DFT (r2SCAN) gives Cl on C's site next to N on C's site in 4H-SiC (space group P63mc) (in its lowest form at each charge) (remark: not checked against measurements) a defect relaxation volume in charge state +2 at EF = E_VBM of 11.9 Å³, a relaxation volume in charge state +2 with the Fermi level at the conduction band minimum of 12.6 Å³, a dE_f/dε_∥ ((001) biaxial strain, tension positive, charge state +2, EF = E_VBM) of -384 meV/%, a lowest slope of formation energy vs. tensile strain among defect orientations, uniaxial stress along [100], charge +2, Fermi level at the valence band maximum of -289 meV/% and a formation energy change per unit tensile strain under [100] uniaxial stress, highest value over orientations, q = +2, EF at the valence band maximum of -71 meV/%.